According to PET-OMAD-S (machine-learned potential), PbMgSe2 in P6_3mc has a highest Γ-point phonon frequency of the simulation cell of 270.9 1/cm.

At the PET-OMat-S (machine-learned potential) level, Mg2ZnAs2 in P-4m2 shows a volume per atom of 20.1 A^3/atom.

At the PBE+D3(BJ) level, a freestanding sheet of CdBr2 (two monolayers stacked with a 180° twist, bromine above bromine) shows a valence band maximum below the vacuum level of 7.19 eV.

According to DFT (LDA), AlGaP2O8 in C2 (superlattice period 1 + 1) has a volumetric mass density of 2.900 g cm⁻³, an average distance from each atom to its closest neighbor of 1.571 Å, a lattice parameter along the a axis of 6.944 Å, a lattice constant b of 6.928 Å, a c of 6.823 Å and a conventional-cell β of 90.57 deg.